Computed values

Crystal & Space group & measured & Method & Remark & Energy of formation [eV/atom] \\
\hline
RuMnCoSi & F-43m & - & DFT (PBE) & - & -0.41 \\
PbSi4C3Ge2 & P3m1 & - & vdW-DF-cx & doubtful: it includes the strain energy of another functional's geometry & 0.15 \\
tetragonal Mn$_2$CuZn & P4/mmm & - & SevenNet-0 (machine-learned potential) & - & 0.14 \\
La2ZnTiO6 & R-3 & - & DFT (PBEsol) & - & -3.09 \\
tetragonal TaVS$_5$ & I4mm & - & DFT (PBE) & doubtful: it includes the strain energy of another functional's geometry & -0.42 \\
tetragonal ZnSnO$_2$ & P4mm & - & r²SCAN+rVV10 & - & -1.31 \\
orthorhombic ScTa$_2$V & Pmm2 & - & DFT (PBE) & - & 0.25 \\
L10 NiPt & P4/mmm & Pt0.5Ni0.5 (alloy, Fm-3m): formation enthalpy -9.264 kJ/mol (298 K, solid solution, from solid Pt and Ni) & DFT (PBE) & doubtful & -0.10 \\
In4TeSe2S & P3m1 & - & SevenNet-l3i5+D3(BJ) (machine-learned potential) & - & -0.45 \\
monoclinic InGaAlN$_3$ & Cc & - & DFT (PBE) & doubtful: it includes the strain energy of another functional's geometry & -0.49 \\
BAlPSb & Pmm2 & - & r2SCAN meta-GGA & doubtful: it includes the strain energy of another functional's geometry & 0.05 \\
monoclinic WReS$_4$ & P2$_1$/m & - & LAK & doubtful: it includes the strain energy of another functional's geometry & -0.61 \\
HfTaNi2 & P4/mmm & - & r2SCAN meta-GGA & doubtful: it includes the strain energy of another functional's geometry & -0.22 \\
monoclinic ScYN$_2$ & C2/m & - & DFT (PBE) & doubtful: it includes the strain energy of another functional's geometry & -1.81 \\
cubic CaOsS$_3$ & Pm$\bar{3}$m & - & BLYP & - & -0.39 \\
trigonal Bi$_2$SbTe$_3$ & P3m1 & - & revTPSS & doubtful: it includes the strain energy of another functional's geometry & -0.15 \\
hexagonal ordered AlSe$_{0.25}$S$_{0.75}$ & P$\bar{6}$m2 & - & PET-OMat-S+D3(BJ) (machine-learned potential) & - & -0.84 \\
Heusler ScCu2In & Fm-3m & - & PW91 & doubtful: it includes the strain energy of another functional's geometry & -0.30 \\
cubic Cu$_4$SnN$_4$ & P$\bar{4}$3m & - & r2SCAN meta-GGA & doubtful: it includes the strain energy of another functional's geometry & 0.68 \\
P4As & I4/mmm & - & LAK & doubtful: it includes the strain energy of another functional's geometry & 0.65 \\
tetragonal Ba$_2$PbSnO$_6$ & P4/mmm & - & r2SCAN meta-GGA & - & -2.21 \\
trigonal LiCu$_2$ & P$\bar{3}$m1 & - & PBE+D3(BJ) & - & -0.03 \\
orthorhombic ordered W$_{0.25}$Mo$_{0.75}$S$_2$ & Pmm2 & - & DFT (PBE) & doubtful: it includes the strain energy of another functional's geometry & -0.90 \\
hexagonal ordered Pt$_2$Sn$_{1.5}$Si$_{1.5}$ & P$\bar{6}$m2 & - & r²SCAN+rVV10 & doubtful: it includes the strain energy of another functional's geometry & -0.39 \\